Calculated properties

amorphous mixed oxide of indium, gallium and zinc in the atomic proportions 2:3:1, 24 In atoms, quenched, defect-free, sample ID 4 by r²SCAN (remark: not checked against measurements; a learned potential made the glass) → site-to-site standard deviation of the initial-state indium 1s core-level shift 0.19 eV, lowest In 1s binding energy relative to the mean over In atoms (initial state) -0.33 eV, initial-state EB,max − ⟨EB⟩ for the In 1s level of these atoms 0.30 eV